Task: estimate the PBE0 result for CdHg$_{2}$SSe$_{2}$ (space group No. 44).
Answer: calculated band-gap energy 1.01 eV

Task: estimate the SevenNet-0 (machine-learned potential) result for W2Ru7Pt (space group P3m1).
Answer: Voigt–Reuss–Hill shear modulus 37.49 GPa, aggregate Young's modulus Y (VRH) 107.8 GPa, elastic tensor component C$_{11}$ 358.7 GPa, elastic tensor component C$_{12}$ 293.1 GPa, elastic tensor component C$_{13}$ 241.1 GPa and elastic tensor component C$_{33}$ 365.4 GPa

Task: estimate the r2SCAN result for Li$_{2}$ThBi$_{2}$ (space group No. 164) (under 1 GPa).
Answer: average electron effective mass 0.43 mₑ

Q: What does PBEsol give for HfTi2Ga4 (space group Immm) (at 4 GPa)?
A: The cell volume per atom is 15.6 Å³/atom.